Q: What does GGA-PBEsol give for the band of the skeletal bend at N bonded to two C and Hf (mixed with the skeletal bend at Hf bonded to N and three O; one mode per cell) at the reacting site after the step (O)2Hf(NEtMe)2* + H2O → (O)2Hf(NEtMe)(OH)* + HNEtMe (earlier: Hf(NEtMe)4 binds at O-H and loses NEtMe as HNEtMe, then the grafted group loses NEtMe as HNEtMe to another O-H) on amorphous SiO2 slab bearing 4.1 OH per square nanometer of surface (1.5 nm² cell) (remark: not checked against measurements; one small patch, and a learned potential made the glass; the product may have lower forms; rough, from few k-points)?
A: The infrared intensity (per cell, summed over both in-plane directions) is 19 km/mol.